First-principles data

FeRhTaZn(110) surface (space group F-43m, No. 216), 10.6 Å film
functional: vdW-DF
remark: doubtful: it includes the strain energy of another functional's geometry
surface formation energy: 2.12 J/m^2

LaMg2Pt(010) surface (space group Cmcm, No. 63), 10.3 Å film
functional: GGA-PBEsol
surface formation energy: 0.94 J/m^2

TaNb6Mo2 (space group C2/m), (100) surface, 14.6 Å film
functional: GGA-PBEsol
surface formation energy: 3.10 J/m^2

FeNb8(001) surface (space group Fmmm, No. 69), 20.5 Å film
functional: HSEsol
remark: doubtful: it includes the strain energy of another functional's geometry
surface formation energy: 2.60 J/m^2

Al4Mg2Sr3(010) surface (space group C2/m, No. 12), 7.2 Å film
functional: GGA-PBEsol
surface formation energy: 0.80 J/m^2

InPd3(311) surface (space group Pm-3m, No. 221), 6.0 Å film
functional: HISS
remark: doubtful: it includes the strain energy of another functional's geometry
surface formation energy: 1.37 J/m^2

As3BiPd4(100) surface (space group Imm2, No. 44), 9.7 Å film
functional: PET-MAD-S 1.6 (machine-learned potential)
surface formation energy: 0.72 J/m^2

Ga3In2P2Sb3(010) surface (space group Cm, No. 8), 6.4 Å film
functional: HSE06 hybrid DFT
surface formation energy: 0.55 J/m^2